{"compound": "(001)-oriented monoclinic HfO₂ surface", "system": "7.8 Å thick layer", "method": "PET-OMAD-S (machine-learned potential)", "surface energy per unit area [J/m²]": 1.52}
{"compound": "(112̄0)-oriented O2-type LiCoO₂ surface", "system": "5.6 Å thick layer", "method": "MACE-MPA-0 (machine-learned potential)", "surface energy per unit area [J/m²]": 1.31}
{"compound": "(110)-oriented chalcopyrite CuGaSe₂ surface", "system": "10.0 Å thick layer", "method": "r2SCAN+D3(BJ)", "surface energy per unit area [J/m²]": 0.59}
{"compound": "fluorite-type CoSi2", "space_group": "Fm-3m", "system": "(110) surface, 9.4 Å film", "method": "SevenNet-0 (machine-learned potential)", "surface energy per unit area [J/m²]": 0.99}
{"compound": "ZrSi2", "space_group": "Cmcm", "system": "(001) surface, 3.7 Å film", "method": "DFT-LDA", "remark": "doubtful: it includes the strain energy of another functional's geometry", "surface energy per unit area [J/m²]": 1.84}
{"compound": "(112̄0)-oriented ordered Mg₀.₅Cd₀.₅Te surface", "space_group": "R3m, No. 160", "system": "4.6 Å thick layer", "method": "CHGNet 0.3.0 (machine-learned potential)", "surface energy per unit area [J/m²]": 0.15}
{"compound": "(112̄0)-oriented GaAlNAs surface", "space_group": "R3m, No. 160", "system": "5.3 Å thick layer", "method": "DFT (PBE)", "surface energy per unit area [J/m²]": 0.37}
{"compound": "ScCu2GaO4", "space_group": "P-3m1", "system": "(11-20) surface, 6.2 Å film", "method": "DFT-LDA", "remark": "doubtful: it includes the strain energy of another functional's geometry", "surface energy per unit area [J/m²]": 1.13}
{"compound": "(100)-oriented tetragonal Cu₂CdGeSe₄ surface", "system": "5.7 Å thick layer", "method": "DFT (PBEsol)", "surface energy per unit area [J/m²]": 0.66}
{"compound": "(010)-oriented TiSi surface", "space_group": "Cmmm, No. 65", "system": "16.5 Å thick layer", "method": "DFT (PBE)", "remark": "doubtful: it includes the strain energy of another functional's geometry", "surface energy per unit area [J/m²]": 1.11}
{"compound": "(100)-oriented Sr₄PdPb surface", "space_group": "Pmn2₁, No. 31", "system": "10.7 Å thick layer", "method": "PET-OMat-S (machine-learned potential)", "surface energy per unit area [J/m²]": 0.33}
{"compound": "WMo", "space_group": "Cmmm", "system": "(010) surface, 13.5 Å film", "method": "EAM (force field)", "surface energy per unit area [J/m²]": 2.38}